DFT results

## BN (F-43m), Si on B's site next to Si on B's site, charge 0, atom: B with 4 N at 1.57 to 1.58 Å, 2.4 Å from the defect
PBEsol ΔSCF on r²SCAN geometries results
remark: such values missed their lab check, which had only other elements
core-level B 1s binding-energy shift (relative to the perfect crystal): 0.20 eV

## MgO (Fm-3m), B on Mg's site next to Sc on Mg's site, charge +2, atom: B with 3 O at 1.40 to 1.41 Å and 3 Mg at 2.43 to 2.44 Å, part of the defect
PBEsol ΔSCF on r²SCAN geometries results
remark: such values missed their lab check, which had only other elements
core-level B 1s binding-energy shift (relative to B on Mg's site at charge +1): 0.27 eV

## bare, unpassivated (110) GaAs, B atom (bonded to 3 F, and to As of the surface) of intact adsorbed BF3, areal coverage of 0.74 per square nanometer
HSE06 ΔSCF on r²SCAN+rVV10 geometries results
remark: not checked against measurements
core-level B 1s binding-energy shift (relative to B bonded to 3 F in gaseous BF3): -4.80 eV

## bare AlN(10-10), B atom (in B2H6; bonded to 3 H, and to N of the surface) of reacted B2H6 (rearranged), coverage 1.08 per nm²
HSE06 ΔSCF on r²SCAN+rVV10 geometries results
remark: not checked against measurements; other products may be lower
core-level B 1s binding-energy shift (relative to B bonded to 4 H and B in gaseous B2H6): -1.90 eV